We ran r2SCAN meta-GGA on a neutral In-site vacancy (VIn) in La3RhIn5 (P-62m, no. 189) (under In-rich growth conditions, lattice site 2d (1/3, 2/3, 0.5)) and found that its unrelaxed formation energy is 1.62 eV and its change of net moment is 0.0 μB.

When a Ca-site vacancy (VCa) in Ca2(Se2O5)(SeO3) (P-1, no. 2) (atomic position 2i: 0.26, 0.54, 0.65) is calculated with HSE06 hybrid DFT, the transition level above valence band (0/-2) is 1.75 eV and the transition level below conduction band (0/-2) is 3.17 eV.

When BaSrNiCu (R3m, no. 160) is calculated with r2SCAN+rVV10, the layer thickness between outermost nuclei is 3.94 Å, the layer strain when freed is 0.6 %, the layer spacing in the crystal is 8.07 Å and the shortest contact between layers is 4.72 Å.

When the (11-1) surface of Hg3ZrS2Cl6 (P21/c) (ending in Hg over Cl) is calculated with r2SCAN+rVV10, the filled surface states above valence top is 0.89 eV, the empty surface states below conduction bottom is 0.21 eV and the tensile surface stress averaged over directions is 0.0 N/m.